Simulation summary

An O atom (bonded to 1 In and 2 Ga; 3.64 Å from the defect) at interstitial H (charge +1; as a hydroxyl; nearest metals Ga at 2.5 Å, Ga at 2.5 Å, Zn at 2.6 Å, In at 2.9 Å and In at 3.2 Å) in underdense amorphous InGaZnO4 of density 4.75 g/cm³ was studied in r²SCAN (remark: such values missed their lab check; a learned potential made the glass; the structure isn't a minimum in HSE06), where its oxygen-17 quadrupolar coupling C_Q equals 4.86 MHz and its electric-field-gradient (EFG) asymmetry η equals 0.52.